Computed values

With r2SCAN meta-GGA, we obtain for yttrium substituting for indium in bixbyite indium(III) oxide in Ia-3, no. 206 (In position of site symmetry C2, charge state 0) an on-site force constant of Y along the softest direction of 14.2 eV/Å², an intermediate principal on-site spring constant k_mid of yttrium of 17.2 eV/Å² and a largest eigenvalue of the on-site force-constant matrix of Y of 19.0 eV/Å².